Task: estimate the r2SCAN ΔSCF on r2SCAN+rVV10 geometries result for a surface Ru atom (bonded to 9 Ru, and to O of the adsorbate; 1.2 Å below the adsorbate-free surface's top heavy atom) beside intact adsorbed tBuOH on 0.25 ML O(hcp)/Ru(0001)-(2×2) (surface coverage 0.99 nm⁻²) (remark: its lab check passed, but had no case like this).
Answer: core-level Ru 3d5/2 binding energy (from the Fermi level, calibrated to one measured line) 279.68 eV, core-level Ru 3d5/2 binding-energy shift (relative to the substrate's own line) -0.31 eV, initial-state part of the Ru 3d5/2 shift (relative to the substrate's own line) -0.26 eV and final-state (screening) part of the Ru 3d5/2 shift (relative to the substrate's own line) -0.05 eV